Computed values

DFT (r2SCAN) predicts that a Ga atom (bonded to 4 O at 1.83 to 1.87 Å) in amorphous InGaZnO4 of low density (5.24 g/cm³) (defect-free, quenched sample 4) (remark: such values missed their lab check; a learned potential made the glass) has a nuclear quadrupole coupling constant C_Q of ⁷¹Ga of 11.7 MHz and a η (EFG) of 0.51.